Simulation summary

With CHGNet 0.3.0+D3(BJ) (machine-learned potential), we obtain for Rb3CrO3F3 (R3) (on the lattice of Rb3MoO3F3) a lowest q = 0 optical phonon frequency ν_opt (minus sign if imaginary) of 54.71 1/cm.
With PET-OMAD-S (machine-learned potential), we obtain for Al5C3N (P63mc) (+0.5% axial strain in the [11-20] direction) an elastic strain energy of 0.214 meV atom⁻¹ and a uniaxial stress σ (positive in tension) of 1.228 GPa.
With HISS+SOC, we obtain for Ta2GaC MAX phase (P63/mmc) (+2.4% biaxial strain in the (0001) plane) an electronic DOS in a window of about ±0.2 eV centered on the Fermi energy of 0.348 states/eV per atom, an elastic strain energy of 16.04 meV atom⁻¹ and a direction-averaged in-plane stress σ_ip (positive for tension) of 7.236 GPa.
With r2SCAN, we obtain for SnGe7C4 (P3m1) a lowest q = 0 optical phonon frequency ν_opt (minus sign if imaginary) of 45.31 1/cm.